{"compound": "TlPb₂BiSe₄", "space_group": "P4/mmm, no. 123", "method": "r²SCAN+rVV10", "magnetic moment [μB/atom]": 0.00}
{"compound": "CaMg₃Zn₂Bi₄", "space_group": "C2/m, no. 12", "method": "r²SCAN+rVV10", "magnetic moment [μB/atom]": 0.00}
{"compound": "CdZn2CrN4", "space_group": "I-4", "method": "r2SCAN", "magnetic moment [μB/atom]": 0.00}
{"compound": "Lu₄TiN₅", "space_group": "I4/m, no. 87", "method": "r2SCAN", "magnetic moment [μB/atom]": 0.00}
{"compound": "Li₂AcV₂O₆", "space_group": "Pmma, no. 51", "method": "r2SCAN", "magnetic moment [μB/atom]": 0.00}
{"compound": "Cd4MnTeSe4", "space_group": "I-4", "method": "r²SCAN+rVV10", "remark": "the magnetic order is undecided", "magnetic moment [μB/atom]": 0.50}
{"compound": "Ba₄Tc₃O₁₂", "space_group": "R3̄m, no. 166", "method": "r2SCAN", "remark": "the magnetic order is undecided", "magnetic moment [μB/atom]": 0.00}
{"compound": "LiAlO2", "space_group": "Pmmn", "method": "HSE06", "magnetic moment [μB/atom]": 0.00}
{"compound": "FeMoF₆", "space_group": "P2/c, no. 13", "method": "r²SCAN+U", "magnetic moment [μB/atom]": 0.00}
{"compound": "AgZnBSe3", "space_group": "P63/m", "method": "r²SCAN+rVV10", "magnetic moment [μB/atom]": 0.00}
{"compound": "Al₃B₂", "space_group": "P2/m, no. 10", "method": "r2SCAN", "magnetic moment [μB/atom]": 0.00}
{"compound": "NaSrOsSiO₆", "space_group": "F4̄3m, no. 216", "method": "HSE06", "magnetic moment [μB/atom]": 0.00}